## bilayer of α-In2Se3-type In2S3 (fourfold side down) on α-In2Se3-type In2S3 (fourfold side up) in AcBbA AbBcA stacking, under -2% biaxial strain, stacking listed bottom to top, anions in uppercase
optB86b-vdW results
remark: not checked against measurements; a layer's own planes slip at some shifts, so it may keep its form only by symmetry
total energy with respect to the AcBbA BcCaB configuration: 82.56 meV per unit cell
perpendicular distance between facing atomic planes of neighbouring layers: 3.681 angstrom

## a bilayer of α-In2Se3-type In2Te3 (fourfold side down) on α-In2Se3-type In2Te3 (fourfold side up) midway between AcBbA BcCaB and AcBbA CaAbC stacking, sites lettered from the bottom, anions in capitals
optB86b-vdW results
remark: not checked against measurements; a layer's own planes slip at some shifts, so it may keep its form only by symmetry; sensitive to the choice of valence shells
total energy with respect to the AcBbA BcCaB configuration: 26.45 meV per unit cell
perpendicular distance between facing atomic planes of neighbouring layers: 3.388 angstrom